Task: estimate the PET-MAD-S 1.6 (machine-learned potential) result for the Au-Mg-Cu compound Au3Mg2Cu2 (space group I4mm) (remark: doubtful: the cell and its end members may not have kept one structure).
Answer: mixing energy relative to Au3Mg4 and Au3Cu4 in the I4/mmm structure -38.62 meV/atom